## near-interface oxygen interstitial in a-SiO2/ML-MoS2, 0.1 Å into the monolayer MoS2 from interface 1, bonded to 1 S at charge 0, bonded to 1 S at charge -2
TASK results
remark: one site in one model; shallow levels aren't counted
charge state stable throughout the bandgap of single-layer MoS2: 0.00 e